DFT results

r²SCAN+U run on La2CoHfO6 (P21/c) finished: hole eff. mass (20° from [101]) = 4.8 mₑ, hole eff. mass (b direction) = 9.1 mₑ, hole eff. mass (15° from [10−1]) = 22 mₑ
r²SCAN+rVV10 shifted to the HSE06 gap run on RbSnBrCl2 (P21/m) finished: refractive index at 589 nm nearly normal to the ab plane = 1.88, refractive index at 589 nm for light polarized along b = 1.95, refractive index at 589 nm in a direction 3° from the a axis = 2.25
r²SCAN run on La3Au3Si2 (Cmcm) finished: ε′(633 nm) = 0.40, imaginary part of the dielectric function at 633 nm = 18
r²SCAN run on Ba3SrMg8 (R3m) finished: plasma frequency = 3.04 eV, root mean square (RMS) electron velocity on the Fermi surface = 3.35 ×10⁵ m/s, bulk resistivity × electron mean free path = 19.9 ×10⁻¹⁶ Ω m², ω_p,min = 2.84 eV, ħω_p (max) = 3.13 eV, resistivity–mean free path product along the best axis = 18.9 ×10⁻¹⁶ Ω m²
r²SCAN+rVV10 run on Cs6Cd2O5 (Cm) finished: formation energy per atom = -1.26 eV per atom
r²SCAN run on La2Co2Si2C (C2/m) finished: elastic tensor component C11 = 206 GPa, elastic tensor component C12 = 27.0 GPa, elastic tensor component C13 = 43.4 GPa, elastic tensor component C22 = 200 GPa, elastic tensor component C23 = 78.8 GPa, elastic tensor component C33 = 155 GPa
r²SCAN+rVV10 run on KNpS2 (R-3m) finished: valence band effective density of states N_v at 300 K = 6.3e+19 per cm³, energy offset ΔE to the next same-spin valence band = 0.16 eV, energy offset to the valence-band maximum of the other spin channel = 2.33 eV
r²SCAN run on SrZnIO6 (P312) finished: magnetization = 0.093 T, spin polarization ratio at the Fermi level = -100 %
r²SCAN run on CaRh3GaSn (P-6m2) finished: ε′(633 nm) = -6.6, imaginary part of the dielectric function at 633 nm = 17
r²SCAN run on RbEu(SO4)2 (C2/c) finished: hole mass parallel to the c-axis = 7.4 mₑ, hole eff. mass (b direction) = 16 mₑ
r²SCAN run on Nb4GaAl (P4/mcc) finished: density of electronic states at ε_F = 0.59 per eV per atom
r²SCAN run on CsH3P2O6 (P-1) finished: calculated band-gap energy = 6.37 eV